a-InGaZnO4 at a low density of 5.24 g/cm³, O atom (bonded to 1 In, 1 Ga and 1 Zn; 2.56 Å from the defect) at an O vacancy holding one H (charge -1; as H on metal; the missing O was bonded to 1 In, 1 Ga and 1 Zn; nearest metals Zn at 1.5 Å, Ga at 1.9 Å, In at 2.2 Å, Zn at 2.7 Å and In at 3.1 Å) by DFT (r2SCAN) (remark: not checked against measurements; a learned potential made the glass; metals trap two of the electrons, and in HSE06 such forms are almost never as stable as charge +1; without the cell's charged background, about 0.2 eV higher per unit of positive charge; with the core hole its sign may differ) => initial-state chemical shift of the O 1s binding energy from its mean in the defect-free film -0.08 eV, change in the atom's initial-state O 1s binding energy on introducing the defect -0.06 eV